{"formula": "amorphous Si3N4 with 4.3 NH2 and 4.3 NH per nm², carrying the product of Ru(PhEt)(Et-chd) → Ru(PhEt)* + Et-chd", "case": "reaction Ru(PhEt)* + H2 → Ru(H2)* + PhEt (with the co-reactant's H-H bond parted), A = 1.16 nm² per cell", "xc": "ωB97M-V//r2SCAN+rVV10", "remark": "not checked against measurements; its edge-sharing tetrahedra may be unusually reactive; one patch of a glass that a learned potential made; the precursor's own reaction is doubtful; the reference surface relaxed to a lower form; the slab has a lower form; the surface rearranged as it relaxed", "overall reaction energy, separated reactants to separated products [eV]": 0.33}
{"formula": "OH-terminated amorphous Al₂O₃ (7.2 OH nm⁻²)", "case": "reaction O-H* + SiHCl3 → O-SiHCl2* + HCl, A = 1.11 nm² per cell", "xc": "rev-vdW-DF2//r2SCAN+rVV10", "remark": "not checked against measurements; one patch of a glass that a learned potential made; other bonds change too; the slab has a lower form", "reaction energy before product desorption, relative to the separated reactants [eV]": -1.27}
{"formula": "bare cobalt(0001)", "case": "reaction CoCp(CO)2 → Co(C5H5)(CO)* + CO* (CoCp(CO)2 = dicarbonyl(cyclopentadienyl)cobalt) at a full inhibitor layer of acetylacetone (enol) (bound by Hacac → C5H7O2* + ½ H2; 2.7 per nm²), less one molecule per cell,, A = 1.47 nm² per cell", "xc": "rev-vdW-DF2//r2SCAN+rVV10", "remark": "not checked against measurements; a structure isn't fully relaxed", "reaction energy before product desorption, relative to the separated reactants [eV]": -1.75}
{"formula": "bare copper(111)", "case": "reaction [C6H6N]* + SiH3(NSi2H6) → NSi2H6* + [C6H6N]SiH3 at a full inhibitor layer of aniline (bound by aniline → C6H6N* + ½ H2; 5.4 per nm²), less one molecule per cell,, A = 1.48 nm² per cell", "xc": "r2SCAN+rVV10", "remark": "not checked against measurements; other bonds change too; the by-product is still bonded", "reaction energy from separated reactants to an intermediate with the byproduct still bound [eV]": -0.53}
{"formula": "W-terminated WC(0001), bare", "case": "reaction C4H12NSi* → CH3* + C3H9NSi* at a full inhibitor layer of (dimethylamino)trimethylsilane (bound by SiMe3(NMe2) → SiC4H12N* + CH3*; 1.1 per nm²), A = 0.88 nm² per cell", "xc": "optB88-vdW//r2SCAN+rVV10", "remark": "r2SCAN+rVV10 missed its lab check on layers' densities and losses; the products may lie far above their lowest places", "ΔE_rxn (adsorbed products) [eV]": -0.05}
{"formula": "Cu2O(100) with 5.6 bridging OH per nm² (a model of copper's native oxide), carrying the product of O-H* + Ru(dmpd)2 → O-Ru(dmpd)* + Hdmpd", "case": "reaction Ru(dmpd)* + H2 → RuH* + Hdmpd, A = 1.43 nm² per cell", "xc": "HSE06-D3(BJ)//r2SCAN+rVV10", "remark": "not checked against measurements; the precursor's own reaction is doubtful; the reference surface relaxed to a lower form", "reaction energy before product desorption, relative to the separated reactants [eV]": -0.17, "overall reaction energy, separated reactants to separated products [eV]": 2.27, "energy of the separated products relative to the separated reactants, with surface annealing [eV]": 2.14, "desorption energy of the gaseous by-product [eV]": 2.43}
{"formula": "OH-terminated amorphous HfO₂ (6.7 OH nm⁻²)", "case": "reaction O-H* + Hf(NMe2)4 → O-Hf(NMe2)3* + HNMe2 (Hf(NMe2)4 = tetrakis(dimethylamido)hafnium) at a full inhibitor layer of imidazole (bound by imidazole + OH* → C3H3N2* + H2O; 3.3 per nm²), less one molecule per cell,, A = 1.19 nm² per cell", "xc": "rev-vdW-DF2//r2SCAN+rVV10", "remark": "not checked against measurements; one patch of a glass that a learned potential made", "reaction energy before product desorption, relative to the separated reactants [eV]": -1.41, "overall reaction energy, separated reactants to separated products [eV]": -0.91}
{"formula": "bare molybdenum(110)", "case": "reaction Ta(NtBu)(NMe2)3 → Ta(NtBu)(NMe2)2* + NMe2* (Ta(NtBu)(NMe2)3 = (tert-butylimido)tris(dimethylamido)tantalum) at a full inhibitor layer of (dimethylamino)trimethylsilane (bound by SiMe3(NMe2) → SiC5H14N* + ½ H2; 2.0 per nm²), A = 1.54 nm² per cell", "xc": "rev-vdW-DF2//r2SCAN+rVV10", "remark": "not checked against measurements; the inhibitors move aside, over an unknown barrier", "reaction energy before product desorption, relative to the separated reactants [eV]": 1.36}
{"formula": "amorphous MoO₃, OH coverage 4.1 nm⁻² (native MoOx model)", "case": "reaction O-H* + Ru(EtCp)2 → O-Ru(EtCp)* + EtCpH (Ru(EtCp)2 = bis(ethylcyclopentadienyl)ruthenium) at a full inhibitor layer of butanethiol (bound by BuSH + OH* → C4H9S* + H2O; 4.1 per nm²), less one molecule per cell,, A = 1.46 nm² per cell", "xc": "rev-vdW-DF2//r2SCAN+rVV10", "remark": "not checked against measurements; one patch of a glass that a learned potential made; other bonds change too", "overall reaction energy, separated reactants to separated products [eV]": 0.27}
{"formula": "bare Ru(0001)", "case": "reaction Hf(NMe2)4 → C8H23HfN4* + H* (by C-H scission; Hf(NMe2)4 = tetrakis(dimethylamido)hafnium) at a full inhibitor layer of (dimethylamino)dimethyl(octyl)silane (bound by SiMe2(nOct)(NMe2) → SiC12H28N* + ½ H2; 1.9 per nm²), less one molecule per cell,, 1.57 nm² cell", "xc": "r2SCAN+rVV10", "remark": "not checked against measurements; the inhibitors move aside, over an unknown barrier; the reference layer relaxed to a lower form", "reaction energy before product desorption, relative to the separated reactants [eV]": -1.07}
{"formula": "OH-terminated amorphous SiO₂ (4.1 OH nm⁻²)", "case": "reaction O-H* + HfCp(NMe2)3 → O-Hf(C5H5)(NMe2)2* + HNMe2 (HfCp(NMe2)3 = (cyclopentadienyl)tris(dimethylamido)hafnium) at a full inhibitor layer of (dimethylamino)dimethyl(octyl)silane (bound by SiMe2(nOct)(NMe2) + H* → SiC10H23* + C2H7N; 2.8 per nm²), less one molecule per cell,, A = 1.45 nm² per cell", "xc": "HSE06-D3(BJ)//r2SCAN+rVV10", "remark": "not checked against measurements; one patch of a glass that a learned potential made; the reference layer relaxed to a lower form; the slab has a lower form", "reaction energy before product desorption, relative to the separated reactants [eV]": -0.47}
{"formula": "bare C54-TiSi2(001)", "case": "reaction C6H6N* + H2O → aniline + OH* at a full inhibitor layer of aniline (bound by aniline → C6H6N* + H*; 4.5 per nm²), 1.57 nm² cell", "xc": "rev-vdW-DF2//r2SCAN+rVV10", "remark": "r2SCAN+rVV10 missed its lab check on layers' densities and losses; the slab has a lower form", "reaction energy before product desorption, relative to the separated reactants [eV]": -0.70, "overall reaction energy, separated reactants to separated products [eV]": 0.78, "desorption energy of the gaseous by-product [eV]": 1.48}
{"formula": "bare cubic TaN(100), distorted", "case": "reaction C4H10O3P* + H2O → BuPO3H2 + OH* at a full inhibitor layer of butylphosphonic acid (bound by BuPO3H2 → PC4H10O3* + ½ H2; 5.2 per nm²), A = 1.54 nm² per cell", "xc": "optB88-vdW//r2SCAN+rVV10", "remark": "r2SCAN+rVV10 missed its lab check on layers' densities and losses; other bonds change too; the ideal slab's distortion is peculiar to this cell; the reference surface relaxed to a lower form", "reaction energy before product desorption, relative to the separated reactants [eV]": 0.07}
{"formula": "TiN(100) (clean surface)", "case": "reaction C4H7O2* → C4H7O* + O* at a full inhibitor layer of butanoic acid (bound by nPrCOOH → C4H7O2* + ½ H2; 5.6 per nm²), A = 1.78 nm² per cell", "xc": "RPBE//r2SCAN+rVV10", "remark": "r2SCAN+rVV10 missed its lab check on layers' densities and losses; the products may lie far above their lowest places", "ΔE_rxn (adsorbed products) [eV]": 2.34}
{"formula": "bare Pt(111)", "case": "reaction Hf(NMe2)4 → Hf(NMe2)3* + NMe2* (Hf(NMe2)4 = tetrakis(dimethylamido)hafnium) at a full inhibitor layer of pyridine (bound by pyridine → C5H4N* + ½ H2; 4.2 per nm²), less one molecule per cell,, 1.67 nm² cell", "xc": "rev-vdW-DF2//r2SCAN+rVV10", "remark": "not checked against measurements", "reaction energy before product desorption, relative to the separated reactants [eV]": 1.17}
{"formula": "bare tungsten(110)", "case": "reaction Hf(NMe2)4 → Hf(NMe2)3* + NMe2* (Hf(NMe2)4 = tetrakis(dimethylamido)hafnium) at a full inhibitor layer of (tert-butyl)(dimethylamino)dimethylsilane (bound by SiMe2(tBu)(NMe2) → SiC8H20N* + ½ H2; 2.0 per nm²), A = 1.48 nm² per cell", "xc": "r2SCAN+rVV10", "remark": "not checked against measurements; the inhibitors move aside, over an unknown barrier", "reaction energy before product desorption, relative to the separated reactants [eV]": 1.49}
{"formula": "Ge(100)-(2×1), with one H on each dimer atom", "case": "reaction Ge-H* + SiHCl3 → Ge-SiHCl2* + HCl, 1.28 nm² cell", "xc": "HSE06-D3(BJ)//r2SCAN+rVV10", "remark": "not checked against measurements", "reaction energy before product desorption, relative to the separated reactants [eV]": -0.05, "overall reaction energy, separated reactants to separated products [eV]": 0.19, "desorption energy of the gaseous by-product [eV]": 0.24}
{"formula": "amorphous TiO2 with 4.1 OH per nm², carrying the product of O-H* + Mo(cht)(CO)3 → O-Mo(CO)3(cht·H)*", "case": "reaction Mo(CO)3(cht·H)* + H2 → MoH(CO)3(cht·H)* + H* (with that H on an atom that held the fragment), 1.46 nm² cell", "xc": "r2SCAN+rVV10", "remark": "not checked against measurements; one patch of a glass that a learned potential made", "reaction energy before product desorption, relative to the separated reactants [eV]": 0.02}
{"formula": "amorphous WO₃ with 4.1 OH/nm² (model of the native oxide on W)", "case": "reaction Mo(cht)(CO)3 → Mo(cht)(CO)2* + CO (Mo(cht)(CO)3 = tricarbonyl(cycloheptatriene)molybdenum), A = 1.46 nm² per cell", "xc": "optB88-vdW//r2SCAN+rVV10", "remark": "not checked against measurements; one patch of a glass that a learned potential made; the path was followed in a higher electronic state", "reaction energy before product desorption, relative to the separated reactants [eV]": 0.39}
{"formula": "amorphous Ta₂O₅ carrying chemisorbed O-Ru(EtCp)* (from Ru(EtCp)(NC4H4) + O-H*, pyrrole eliminated), 4.7 OH per nm²", "case": "reaction Ru(EtCp)* + H2 → RuH* + EtCpH, A = 1.27 nm² per cell", "xc": "r2SCAN+rVV10", "remark": "not checked against measurements; one patch of a glass that a learned potential made; the slab has a lower form", "reaction energy before product desorption, relative to the separated reactants [eV]": -0.03, "overall reaction energy, separated reactants to separated products [eV]": 2.08, "desorption energy of the gaseous by-product [eV]": 2.12}
{"formula": "(0001) surface of wurtzite CoO bearing 5.7 bridging OH groups per square nanometre, representing cobalt native oxide", "case": "reaction HfCl4 → HfCl3* + Cl* at a full inhibitor layer of 3-hexyne (bound by hexyne + H* → C6H11*; 2.8 per nm²), A = 1.40 nm² per cell", "xc": "optB88-vdW//r2SCAN+rVV10", "remark": "not checked against measurements; in the adsorbed product the ligand only bridges to the surface; this method nearly closes the oxide's gap", "reaction energy before product desorption, relative to the separated reactants [eV]": -0.63}
{"formula": "H–Si(110) (every top-layer Si singly H-terminated)", "case": "reaction MoCl5 → MoCl5* (in which the surface's Si-Si bond parts), A = 1.25 nm² per cell", "xc": "HSE06-D3(BJ)//r2SCAN+rVV10", "remark": "not checked against measurements", "reaction energy before product desorption, relative to the separated reactants [eV]": -0.40}